DFT results

Cu2GeO3 in Cc, No. 9; r²SCAN; bulk modulus 81 GPa
Nb2RuB2 in P4/mnc; r²SCAN; volume 11.9 Å³ per atom
AgBi5Nb4O18 in Cm; r2SCAN+rVV10; calculated band gap 2.32 eV
BeZnSe2 in I-42d, No. 122; HSE; calculated band gap 3.61 eV